Simulation summary

ZrCl4(ads) on a-Al2O3, OH site density 7.2 /nm² (molecular adsorption, coverage 0.90 nm⁻²) was studied in r2SCAN+rVV10 (remark: one small patch, and a learned potential made the glass; the surface is metastable, as it has a lower form; a bond of the surface opens), where its shortest bond from adsorbate Zr to surface O equals 2.23 Å, its shortest bond from adsorbate Cl to surface Al equals 2.35 Å, its length of the shortest O-H···Cl H-bond, measured from the surface H atom to the acceptor equals 2.51 Å and its largest change in Zr–Cl bond distance upon adsorption equals 0.306 Å.
Within vdW-DF2, Zr(NMe2)4 adsorbed on Mo(110), with half a layer of O in threefold hollows (2×1) (coverage 0.89 per nm², intact) (remark: partly dissociated, with a bond stretched by over 18%) is found to have a shortest bond from adsorbate Zr to surface O of 2.28 Å.
Within r2SCAN+rVV10, ZrCp(NMe2)3 adsorbed on bare amorphous InGaZnO4 (molecular adsorption, coverage 0.86 nm⁻²) (remark: one small patch, and a learned potential made the glass; at best metastable, as a reacted form is lower in r2SCAN+rVV10) is found to have a shortest bond from adsorbate Zr to surface O of 2.12 Å, a shortest bond from adsorbate N to surface Zn of 2.06 Å, a shortest bond from adsorbate N to surface Ga of 1.99 Å, a largest change in Zr–N bond distance upon adsorption of 0.320 Å, a largest change in Zr–C bond distance upon adsorption of -0.071 Å and a largest change in C–N bond distance upon adsorption of 0.037 Å.
Within r2SCAN+rVV10, ZrCp(NMe2)3 adsorbed on hydroxylated wurtzite ZnO(10-10), with 3.0 terminal OH, 3.0 bridging OH and 3.0 H2O per nm² (molecular adsorption, coverage 0.75 nm⁻²) (remark: at best metastable, as a reacted form is lower in r2SCAN+rVV10) is found to have a shortest bond from adsorbate Zr to surface O of 2.17 Å, a length of the shortest O-H···N H-bond, measured from the surface H atom to the acceptor of 1.64 Å, a largest change in Zr–N bond distance upon adsorption of 0.165 Å, a largest change in Zr–C bond distance upon adsorption of 0.056 Å and a largest change in C–N bond distance upon adsorption of 0.016 Å.